Calculated properties

We ran GGA-PBEsol on the neutral point defect Va(Al) (site 4 of 4) in ScGaAl4N6 (P3m1, No. 156) (36 atoms per supercell) and found that its net spin moment of the cell is 3 μB and its largest spin moment on one atom is 0.473 μB. When Mn2Co3CuNi2 (Fmmm, No. 69) is calculated with PET-OMat-S (machine-learned potential), the transverse speed of sound in a polycrystal is 2.722 km/s and the elastic Debye temperature is 402.8 K. We ran vdW-DF-cx on the point defect Rh(Co) (site 2 of 3) in Ir2Co5 (R-3m, No. 166) (dopant: Rh, 5%) and found that its density of states within about 0.4 eV of the Fermi level is 1.340 states/eV per atom, its spin polarisation near the Fermi level is -26.48 %, its net spin moment of the cell is 31.8 μB and its largest spin moment on one atom is 1.654 μB. We ran HISS on the IrPdCuGa (110) surface (F-43m, No. 216) (thickness t = 8.4 Å) (remark: doubtful: it includes the strain energy of another functional's geometry) and found that its surface energy is 1.83 J/m2. When the neutral point defect Va(Ag) in Pd5Ag2Bi (C2/m, No. 12) (32 atoms per supercell) is calculated with optPBE-vdW, the density of states within about 0.4 eV of the Fermi level is 0.438 states/eV per atom. When a two-dimensional (2D) nanosheet of Mg2SeI2 (P-3m1, No. 164) (number of layers: 2) is calculated with HSE06+D3, the ionization potential is 6.74 eV. When the neutral point defect Va(Nb) in NbCrN (P4/nmm, No. 129) (24-atom cell, chemical potentials of the pure elements) is calculated with HSE (remark: doubtful: it includes the strain energy of another functional's geometry), the formation energy is 3.86 eV. We ran LDA on the Cd2ZnS2Te (010) surface (Cm, No. 8) (thickness t = 8.3 Å) and found that its calculated smallest direct gap is 1.553 eV. We ran HSE on nickel diphosphide (NiP2) (Pnnm, No. 58) and found that its density of states within about 0.4 eV of the Fermi level is 0.137 states/eV per atom. When V10CuAu (C2/m) is calculated with r²SCAN, the volume is 13.4 Å³/atom. We ran r²SCAN on Ti2Ru4PtAl3 (R3m) and found that its formation energy is -0.95 eV/atom. When the RbTlS (11-20) surface (P3m1, No. 156) (thickness t = 8.6 Å) is calculated with HISS, the calculated band gap is 2.49 eV.